Calculated properties

formula; symmetry; case; functional; remark; result
Al3CuNi2; P4/mmm; (110) surface, film 4.1 angstroms in thickness; mTASK; doubtful: the run may have ended in a false, metastable or unconverged electronic or spin state; work function Φ 4.52 eV
Al2ZnTa; P4/mmm; neutral Ta antisite on the Zn site, pure-element reservoirs, 32-atom supercell; r²SCAN; -; E_f 0.10 eV
Pt2ScSi; Cmcm; -; rVV10; -; theoretical Eg 0.00 eV
Rh4Cr3Mo; I4/mmm; (100) surface, film 9.3 angstroms in thickness; GGA-PBEsol; "not the ground state; doubtful"; specific surface energy 2.94 J/m²
Al4Au2PtPdCa2; Amm2; -; r²SCAN; -; theoretical Eg 0.00 eV
Hg2Zn2SeTe3; Cm; -; GGA-PBEsol; -; average volume per atom 29.7 Å³/atom
Y4AsSe3; I4/mmm; Bi substituting for Y (next to 2 As and 4 Se), 1 in 16; r²SCAN; -; mean density of states in a window of roughly ±0.4 eV centred on EF 0.390 states/eV per atom
In2Ag2GeO6; C2/m; -; mBEEF; -; hole conductivity effective mass (directional harmonic mean) 1.794 m_0